At the r2SCAN level, SnSiGe2O8 in Pmmm (remark: doubtful: it includes the strain energy of another functional's geometry) shows a SnSi3O8–SnGe3O8 mixing energy (Pmmm endmembers as reference) of 36.53 meV per atom.